First-principles data

r2SCAN+rVV10 run on α-cristobalite SiO₂(101) with 4.9 single Si-OH groups per nm², reaction O-TaCl4* + NH3 → O-TaCl3(NH2)* + HCl (co-reactant's ligand exchange; following O-H* + TaCl5 → O-TaCl4* + HCl; the grafted Ta is bonded to one O and one OH of the surface), periodic surface cell, 1.63 nm² finished: ΔZPE‡ (transition state minus adsorbed state) = -0.18 eV, ΔZPE of the transition state relative to the separated reactants = -0.06 eV, ZPE contribution to the adsorption energy of the precursor state before reaction = 0.12 eV, zero-point energy correction to the reaction energy from the separated reactants to the separated products = -0.11 eV
r2SCAN+rVV10 run on H-terminated Si(100)-(2×1), one H per dimer atom, etch step (*Si)2(*SiH)SiH + HF(g) + HF(g) → (*Si)2(*SiH)SiF + HF(g) + H2(g) (HF replacing H, with a second HF as the proton's relay), 1.18 nm^2 surface supercell finished: zero-point energy correction to the activation barrier, relative to the adsorbed state = -0.11 eV, zero-point correction to the apparent activation barrier, measured from the separated reactants = 0.01 eV, ZPVE correction to the pre-reaction co-adsorption energy of both molecules = 0.12 eV, zero-point energy correction to the reaction energy, from separated reactants to separated products = -0.12 eV